Simulation summary

amorphous oxide with a metal composition of In:Ga:Zn = 3:2:1, O atom (neighbours Ga at 1.93 Å (which has 4 O), Ga at 1.99 Å (5 O), Zn at 2.06 Å (4 O), In at 2.29 Å (6 O); 2.32 Å from the defect) at an O vacancy with one H 6.8 Å away (charge +1; as H on metal; the missing O was bonded to 2 In, 1 Ga and 1 Zn; the metals nearest to the vacant site are Zn at 1.9 Å, In at 1.9 Å, Ga at 2.3 Å, In at 2.5 Å and In at 3.4 Å)
functional: LAK on r2SCAN geometries
remark: such values missed their lab check; a learned potential made the glass; includes a lasting rearrangement of the glass
quadrupole coupling C_Q of ¹⁷O: 2.29 MHz
field-gradient asymmetry η: 0.26

a-InZnO (In:Zn = 1:1), O atom (bonded to 4 In; 3.83 Å from the defect) at an O vacancy holding one H (charge +1; as H on metal; the missing O was bonded to 2 In and 2 Zn; nearest metals Zn at 1.9 Å, In at 2.1 Å, In at 2.2 Å, Zn at 2.3 Å and Zn at 3.0 Å)
functional: HSE06 on r2SCAN geometries
remark: such values missed their lab check; a learned potential made the glass
quadrupole coupling C_Q of ¹⁷O: 2.14 MHz